ωB97M-V/SMD//B3LYP-D4 with no outer waters run on [Ru(OH)2(H2O)4]⁺ in aqueous solution, octahedral, doublet finished: Wiberg bond index (WBI) between Ru and the hydroxo ligand = 0.69, lowest Ru–OH2 Wiberg bond index = 0.25, greatest Ru–Ow Wiberg index among the water ligands = 0.31
ωB97M-V/SMD//B3LYP-D4 with no outer waters run on [Ru(OH)2(H2O)4] in aqueous solution, distorted octahedral, singlet finished: Wiberg bond index (WBI) between Ru and the hydroxo ligand = 0.43, lowest Ru–OH2 Wiberg bond index = 0.22, greatest Ru–Ow Wiberg index among the water ligands = 0.28